1. free-standing (001) slab of tetragonal (P42/nmc) Hf0.5Zr0.5O2 with 6 cation layers, indexed on a 3.6 × 3.6 × 5.2 Å cell, Hf and Zr in alternate planes, with 1 H2O taken up on each face per 26 Å² cell: one-shot HSE06 on r²SCAN+rVV10 orbitals and geometries (remark: not checked against measurements; the film left that phase as it relaxed, and what it became depends on the search) slab energy in excess of the bulk crystal and free H2O at 0 K, divided by the total area of both surfaces 0.170 J/m², energy above the monoclinic bulk (space group P21/c), with H2O referenced to the free molecule at 0 K 171.0 meV per cation
2. gas-phase reaction Hf(CH3O)(MeCp)2(CH3) + C6H5OH → Hf(OC6H5)(CH3O)(MeCp)2 + CH4, second reactant: a molecular model of a phenolic hydroxyl; surface modeled: an oxidised carbon mask, or a resist: ωB97X-D3(BJ) ΔS of reaction at 1 bar and 298 K -43.4 J/(mol K), ZPE contribution to the enthalpy of reaction -2.9 kJ mol⁻¹
3. amorphous SiO2 with 4.1 OH per nm², trimethylgallium adsorbed, 1.45 nm² cell, gas at 10 Pa: transition-state theory on ωB97M-V//r²SCAN+rVV10 (remark: not checked against measurements; one patch of a glass that a learned potential made; the slab has a lower form) log10(equilibrium coverage) of the molecularly adsorbed species at 250 °C, as a fraction of sites and with reactions neglected -7.0
4. orthorhombic Sn2Al2Ba3 (space group Immm), r2SCAN structure, axes a < b < c: LAK ρλ along the a axis at constant λ 31.9 ×10⁻¹⁶ Ω m², ρλ along the b axis at constant λ 46.6 ×10⁻¹⁶ Ω m², ρλ along the c axis at constant λ 385 ×10⁻¹⁶ Ω m², resistivity × mean free path (constant MFP, based on direction-averaged conductivity) 54.1 ×10⁻¹⁶ Ω m²
5. clean copper (111) surface, inhibitor layer of hexamethyldisilazane (bound by SiMe3(NHSiMe3) → Si2C6H18N* + ½ H2), 1.48 nm² cell: r²SCAN+rVV10 (remark: this method missed its lab check on layers' densities and losses; the full layer is unfavourable at 200 °C and 100 Pa; this layer may not form) saturation coverage, until sites run out or further molecules gain over 0.5 eV less than the first 2.7 molecules per nm²
6. amorphous In-Ga-Zn oxide (In:Ga:Zn = 2:1:1), 11 O atoms (those within 4 Å of the defect) at an O vacancy holding one H (charge +1; as H on metal; the missing O was bonded to 3 In and 1 Zn; nearest metals In at 1.9 Å, In at 2.5 Å, Zn at 2.6 Å, In at 2.7 Å and In at 3.3 Å): r²SCAN (remark: not checked against measurements; a learned potential made the glass; includes a lasting rearrangement of the glass; without the cell's charged background, about 0.2 eV higher per unit of positive charge) mean O 1s ΔBE (initial state, same atoms, defective minus defect-free) 0.08 eV
7. Ta in place of Hf paired with N in place of O at the 180° domain wall on (010) in polar orthorhombic (Pca21) HfO2, with the tetragonal pattern reversed and the polar layers in register, which is locally Pbca, charge 0, defect at (0, 0, 0) and (0.25, -0.25, 0.25) of the non-polar parent's cell, 3-fold O site, one defect per 53 Å² of wall: r²SCAN on r²SCAN+rVV10 geometries (remark: not checked against measurements) energy of attraction between the defect and the domain wall (negative if they repel) 0.089 eV, magnitude of the energy change of the defect from one domain to the other 0.000 eV
8. gaseous PN, name: phosphorus mononitride: ωB97M-V without VV10//ωB97X-D3(BJ) dipole moment μ 3.06 D, mean static electronic polarisability 4.19 Å^3
9. TiSi2 (space group Fddd), with a the shortest axis and c the longest: RPBE on rescaled r²SCAN geometries (remark: not checked against measurements) bulk Sharvin conductance per unit area in the [001] direction at 300 K 0.528 ×10¹⁵ S/m²
10. am-InGaZnO4 with a surface OH concentration of 6.9 per nm², In atom (bonded to 3 C, and to O of the surface) of intact adsorbed InEt3, coverage 0.86 per nm²: PBEsol ΔSCF on r²SCAN+rVV10 geometries (remark: its lab check passed, but had no case like this; one small patch, and a learned potential made the glass; the surface is metastable, as it has a lower form; its calibration, in a metal, may not carry over) In 3d5/2 core-level binding energy (CLBE, from the surface's pre-adsorption vacuum level, aligned to one measured peak) 448.28 eV
11. amorphous oxide of In and Zn in the atomic ratio 1:3, O atom (neighbours Zn at 1.91 Å (which has 3 O), Zn at 2.00 Å (4 O), Zn at 2.01 Å (4 O), In at 2.14 Å (5 O); 3.08 Å from the defect) at an O vacancy (charge +2; the missing O was bonded to 2 In and 2 Zn; nearest metals In at 2.2 Å, Zn at 2.5 Å, Zn at 2.5 Å, In at 2.7 Å and In at 3.2 Å): r²SCAN with a full core hole (remark: such values missed their lab check; a learned potential made the glass) E_onset(with defect) − E_onset(without defect) for the same atom's O K-edge absorption 0.22 eV, O K-edge NEXAFS centroid shift referenced to the same atom without the defect 0.10 eV
12. the reaction OSiO* → SiO* + O* on Al-terminated γ-TiAl(110): harmonic transition-state theory on r²SCAN+rVV10//rev-vdW-DF2 (remark: the same calculation in rev-vdW-DF2 missed its lab check on barriers; the slab's lower magnetic state isn't used) decadic logarithm of the forward rate coefficient in s⁻¹ at 200 °C 9.1, decadic logarithm of the forward rate coefficient in s⁻¹ at 300 °C 9.7, decadic logarithm of the forward rate coefficient in s⁻¹ at 400 °C 10.2, log10 of the reverse rate constant in s⁻¹ at 300 °C, per site at unit coverages 6.1